Computed values

crystal	space group	case	functional	remark	weakest principal silicon-29 hyperfine coupling [MHz]	intermediate-magnitude principal value of the ²⁹Si hyperfine tensor [MHz]	²⁹Si A-tensor eigenvalue of greatest magnitude [MHz]
4H-SiC	-	pair made of a Si-site vacancy and Cl replacing C, 4H polytype, charge +1, spin 1, on the hexagonal site of Si and the quasi-cubic site of C, about Cs symmetry, nucleus: Si with 4 C at 1.83 to 1.91 Å, 1.83 Å from the atom with the most spin, mean of 4 alike	HSE06	the isotropic part lacks core polarization	10.8	11.9	12.7
zinc-blende SiGe	-	Ge-site vacancy, an ordered alloy, charge -2, spin 1, about D2d symmetry, nucleus: Si with 4 Ge at 2.40 to 2.41 Å, 4.19 Å from the atom with the most spin, mean of 8 alike	HSE06	a lower, rearranged state exists; the state is in doubt; the isotropic part lacks core polarization	-4.81	-4.88	-8.38
alpha-quartz SiO2	P3221	B on Si's site next to Mg on Si's site, charge -2, spin 1/2, about C1 symmetry, nucleus: Si with 4 O at 1.59 to 1.62 Å, 3.48 Å from the atom with the most spin	HSE06	the isotropic part lacks core polarization	0.69	1.79	2.28
Si-I	-	pair made of the H interstitial and the Fe interstitial, charge +1, spin 1, about Cs symmetry, nucleus: Si with 1 H at 1.72 Å, 1 Fe at 2.30 Å and 4 Si at 2.35 to 2.55 Å, 2.3 Å from the atom with the most spin	HSE06	the isotropic part lacks core polarization	21.8	27.3	32.2
beta-Si3N4	-	C replacing N, charge 0, spin 1/2, on the N site with 3 Si at a mean 1.73 Å, about C3h symmetry, nucleus: Si with 4 N at 1.73 Å, 4.32 Å from the atom with the most spin, mean of 6 alike	HSE06	the isotropic part lacks core polarization	-0.58	-0.69	-1.53
monoclinic HfO2	-	Si replacing Hf, charge -1, spin 1/2, about C1 symmetry, nucleus: Si with 3 O at 1.67 to 1.70 Å, part of the defect and with the most spin	HSE06	the isotropic part lacks core polarization	-1689	-1690	-1870
Si2N2O	Cmc21	pair made of a N-site vacancy and Al replacing Si, charge -1, spin 1/2, about C1 symmetry, nucleus: Si with 1 O at 1.65 Å and 2 N at 1.74 to 1.77 Å, 2.99 Å from the atom with the most spin	HSE06	the isotropic part lacks core polarization	-603	-607	-702